r²SCAN run on (001) orthorhombic Ba5Ta2O10 surface (Cmc21) (remark: may be polar) finished: surface energy = 1.23 J/m²
HSE run on orthorhombic MgZn3O4 (Pmn21), carriers: both finished: greater of the two carriers' density-of-states masses in HSE06 = 3.45 mₑ
Boltzmann equation in r²SCAN+rVV10, with Te's mass set to 74.9 run on CuGa3As2Te2 (P-4m2), temperature: 300, grain: 20, mass of: Te, mass: 74.9 finished: mean lattice thermal conductivity in grains of 20 nm at 300 K by the Boltzmann equation in r2SCAN, with one element's mass changed = 3.34 W/(m K)
r²SCAN+rVV10 run on trigonal GaSnS3 (P-31m) finished: density = 4.20 g/cm³, energy above competing phases = 278 meV/atom, cohesive energy = 3.55 eV/atom